Calculated properties

r²SCAN predicts that the point defect W_i in diamond (carbon) (neutral) has a 5th shortest W–C interatomic distance of 1.99 Å and a bond-stretching force constant k between W and its 5th closest C atom of 21.7 eV/Å².